DFT results

A Co dopant on a Ni site (Co$_{Ni}$) in intermetallic NiAgAl$_{2}$ in P4/mmm (1 of 8 replaced) was studied in LDA (remark: doubtful), where its density of states within about 0.4 eV of the Fermi energy equals 0.308 states/eV per atom.
The (110) surface of Sc4CoNi3 in P4/mmm (4.4 Å film) was studied in PET-OMat-S (machine-learned potential), where its surface energy σ equals 1.20 J m⁻².
Within LDA, a freestanding sheet of Pt$_{5}$Se$_{7}$Te$_{3}$ in Cm (1L) (remark: doubtful) is found to have an E$_{vac}$ − E$_{VBM}$ of 5.61 eV.
Within N12, an Y dopant on a Hf site (Y$_{Hf}$) in CdI2-type hafnium ditelluride (1 of 9 replaced) (remark: doubtful: it includes the strain energy of another functional's geometry) is found to have a ΔE$_{sub}$ of -0.48 eV.
A neutral vacancy on the Se sublattice (V$_{Se}$) (site 4 of 4) in Hf$_{3}$ZrS$_{2}$Se$_{6}$ in P1 (relative to the pure elements, supercell of 36 atoms) was studied in SevenNet-l3i5+D3(BJ) (machine-learned potential), where its E$_{form}$ equals 2.49 eV.
Within HSE06+D3(BJ), GaSH in P1 is found to have a calculated largest E$_{g}$ near the Fermi energy of 3.094 eV and a calculated ε(lowest unoccupied) − ε(highest occupied) of 3.094 eV.
A (100) slab of mixed-valence perovskite AuCsBr₃ (11.5-Å-thick slab) was studied in PBEsol, where its surface energy σ equals 0.14 J m⁻².
Within r2SCAN, AgCu8 in I4/mmm is found to have a density of states within about 0.4 eV of the Fermi energy of 0.278 states/eV per atom.